With r2SCANh, we obtain for Mg₁₆Hf₁₅TiN₃₂ (P-4m2) a net spin moment of 0.00 μB per atom.

With r2SCAN, we obtain for TiBeSi (P6₃/mmc) a crystallographic density Dx of 3.74 g cm⁻³, a ΔE vs. competing phases of 36 meV/atom, a cohesive energy of 4.94 eV per atom and a Fermi-level density of states of 0.24 per eV per atom.

Calculations on distrontium stannate (Sr₂SnO₄) (Cmce) with r2SCAN yield a net spin moment of 0.00 μB per atom.

With HSE06, we obtain for CsScS₂ (I-42d) a computed smallest valence-to-conduction band separation at the same k-point of 3.97 eV and a computed fundamental gap including spin–orbit effects of 3.95 eV.

With r2SCAN, we obtain for AlIr₂O₆(210) surface (Pbcn) a work function of 6.02 eV.

With r2SCAN, we obtain for Li₇SrCo₁₀Al₁₂ (P4/nmm) (remark: the magnetic order is undecided) a max. atomic moment of 0.74 Bohr magnetons, a net magnetization of 0.07 T and an absolute value of the spin polarization at EF of 6 %.

Calculations on Ti5C4O2 (P-3m1) with r2SCAN yield a volume per atom of 10.6 Å^3/atom.

Calculations on the (100) surface of Fe13Pt3 (Amm2) with r2SCAN yield a surface energy per unit area of 2.39 J m-2.

With r2SCAN, we obtain for MgCdGe₂N₄ (Pc) an ion-clamped dielectric constant (r²SCAN) of 5.20.

Calculations on Si₂O₄Se (R-3m) with HSE06 yield a computed bandgap energy of 3.52 eV.

With r2SCAN, we obtain for HfNiB (Pnma) a B0 of 215 GPa.

Calculations on Hg₂CdGa₂Sn₆I₁₄Br₂Cl₈ (P-1) with HSE06+D3 yield a computed bandgap energy of 2.52 eV.